Simulation summary

## hydroxylated α-cristobalite SiO2(101) (single silanols, 4.9 OH/nm²), reaction O-Si(NMe2)3* + H2O → O-Si(NMe2)2(OH)* + HNMe2 (co-reactant's ligand exchange; following O-H* + Si(NMe2)4 → O-Si(NMe2)3* + HNMe2; the grafted Si is bonded to one O of the surface), lateral cell size 1.63 nm²
HSE06-D3(BJ)//r²SCAN+rVV10 with a CCSD(T) cluster correction results
remark: not checked against measurements
reactant adsorption energy (negative if bound): -0.67 eV
ΔE from infinitely separated reactants to infinitely separated products: -0.40 eV
ΔE_rxn from separated reactants to products still adsorbed on the surface: -0.81 eV
volatile by-product desorption energy: 0.41 eV